First-principles data

PBEsol run on InAl7P2As2Sb4 [Cm, no. 8] finished: m_e* = 0.20 m_0
PBE run on alpha-germanium monoselenide, 2D sheet, 1-layer slab (remark: doubtful) finished: m_e* = 0.20 m_0
PBE run on Mg2Zn2Sn3GeO12 [R3] finished: m_e* = 0.24 m_0
PBE run on Sc2GaInO6 [R3, no. 146] finished: m_e* = 0.42 m_0